First-principles data

| Crystal | System | Functional | Remark | Result |
|---|---|---|---|---|
| gas-phase reaction cyclo[C(CCH)CHCHCHCHCH] → cyclo[C(CCH)CHCCHCHCH] + H | - | a collision-limit estimate on ωB97M(2)//PBE0-D3(BJ) with Lindemann falloff | not checked against measurements | common logarithm of an upper bound to k in s⁻¹ at 300 °C, N2 bath gas at 100 Pa -26.1 |
| a-SiO2 slab with 4.1 surface OH per nm² | reaction [CH3O3S]* + Mo(CO)6 → [CH3O3S]Mo(CO)5* + CO at a full inhibitor layer of methanesulfonic acid (bound by MeSO3H + OH* → CH3SO3* + H2O; 3.4 per nm²), less one molecule per cell,, 1.45 nm² surface unit cell | optB88-vdW//r2SCAN+rVV10 | not checked against measurements; one patch of a glass that a learned potential made; the slab has a lower form | transition-state energy relative to the separated reactants 0.53 eV; surface reaction barrier starting from the adsorbed state 1.64 eV; final-state energy with products adsorbed, relative to reactants at infinite separation 0.16 eV; reaction energy between isolated reactants and isolated products 0.38 eV |
| the reaction Ru(Me-amd)2* → Ru(CH3NC(CH3)NCH2)(Me-amd)* + H* on Ru/Si-terminated CsCl-type RuSi(110) | Me-amd: N,N'-dimethylacetamidinate | RPBE//rev-vdW-DF2 | the barrier may be far too high, as the path may not begin at the reactant's lowest pose | ETS − EIS, with the adsorbed reactant as initial state 1.27 eV |
| the reaction CHNH* → CH* + NH* on Si-terminated Mo5Si3(110) | - | r2SCAN+rVV10//rev-vdW-DF2 | the same calculation in rev-vdW-DF2 missed its lab check | ETS − EIS, with the adsorbed reactant as initial state 1.02 eV |
| bare Mo(110) surface | reaction MoO2Cl2 → MoO2Cl2* (between the inhibitors) at a full inhibitor layer of ethanol (bound by EtOH → C2H5O* + ½ H2; 5.9 per nm²), 1.54 nm² surface unit cell | optB88-vdW//r2SCAN+rVV10 | not checked against measurements; the inhibitors move aside, over an unknown barrier | final-state energy with products adsorbed, relative to reactants at infinite separation -2.70 eV |
| amorphous WO3 with 4.1 × 10¹⁴ OH/cm² (model of W native oxide) | H2 adsorbed on a full inhibitor layer of (dimethylamino)trimethylsilane (bound by SiMe3(NMe2) + H* → SiC3H9* + C2H7N; 2.7 per nm²), 1.46 nm² surface unit cell | transition-state theory on rev-vdW-DF2//r2SCAN+rVV10 | r2SCAN+rVV10 missed its lab check on layers' densities and losses; one patch of a glass that a learned potential made | log10(k_des/s⁻¹) for molecular desorption at 250 °C 13.0; log10(k_des/s⁻¹) for molecular desorption at 350 °C 13.0; log10(k_des/s⁻¹) for molecular desorption at 450 °C 12.9 |
| hexagonal La2O3 | migration of the Y_La–V_La pair, path: the lowest for long-range travel within one plane, charge -3 | HSE06 | a rival form or path lies close; an unconfirmed saddle; not checked against measurements | activation volume for migration (positive when the barrier increases with pressure) 8.0 Å³; strain derivative of the migration barrier for biaxial strain in the (001) plane (tensile positive) 51 meV/%; minimum strain derivative of the migration barrier over orientations, uniaxial stress along [100] (tensile strain positive) -21 meV/%; largest (most positive) strain coefficient of the migration energy among orientations, under uniaxial tension along [100] 23 meV/% |
| amorphous mixed oxide of indium, gallium and zinc in the atomic proportions 1:1:4 | O atom (bonded to 2 In, 1 Ga and 1 Zn; to 1 In, 2 Ga and 1 Zn without the defect; 1.42 Å from the defect) at an O vacancy (charge +2; the missing O was bonded to 2 In, 1 Ga and 1 Zn; nearest metals In at 1.9 Å, Zn at 2.0 Å, Ga at 2.4 Å, In at 2.6 Å and Zn at 3.2 Å) | r2SCAN | such values missed their lab check; a learned potential made the glass; the sign means little, as η is near 1 | ¹⁷O QCC (C_Q) -2.12 MHz; quadrupolar asymmetry 0.97 |
| bare W(110) surface | reaction PhCOOH → C7H5O2* + H* (by O-H scission; PhCOOH = benzoic acid), 1.13 nm² surface unit cell | r2SCAN+rVV10 | this method missed its lab check on barriers | surface reaction barrier starting from the adsorbed state 0.43 eV; transition-state energy relative to the separated reactants -3.97 eV |
| gas-phase cleavage of the parent ion SnF2I⁺ into the fragment ion SnF2⁺ and atomic I | - | ωB97M-V//ωB97X-D3(BJ) | not checked against measurements | energy change on dissociation at 0 K 2.53 eV |
| α-Al2O3 | aluminum vacancy, charge +2, spin 3/2, about C1 symmetry, nucleus: Al with 6 O at 1.82 to 1.99 Å, 1.94 Å from the atom with the most spin | r2SCAN on HSE06 geometries | a lower, rearranged state exists; the state is in doubt | ²⁷Al nuclear quadrupole coupling constant (NQCC) 3.20 MHz; ∫(ρ↑ − ρ↓) dV over the atom's Voronoi cell -0.006 electrons |
| Mn at the [1-10]-tilt Σ11 (332) symmetric grain boundary in fcc Cu | solute in place of Cu, solute density per area 3.34 nm⁻² | LDA + Landauer transport | the same calculation in r2SCAN missed its lab check on pure metals' clean boundaries; the functionals differ widely on the added resistance; what a magnetic solute adds depends strongly on the functional; may not be converged | spin-up areal resistance 0.424 fΩ m²; specific resistance for spin-down electrons 0.734 fΩ m² |